First-principles data

* amorphous Ti₀.₅₀(Si,Ge)0.50 contact to Si₀.₅Ge₀.₅ with Ge replaced by Al at film site 3 (neighbouring atoms 4 Ti, 2 Ge and 1 Si, sample 4): PET-MAD (a learned potential, unrelaxed) impurity segregation energy from the bulk -0.0823 eV
* P for Si in plane 3 (site 3, with 4 Si as neighbours) at a contact of amorphous Co0.50Si0.50 on Si, sample 2: r2SCAN (unrelaxed) impurity segregation energy from the bulk -0.614 eV, change in electron Schottky barrier height -0.642 eV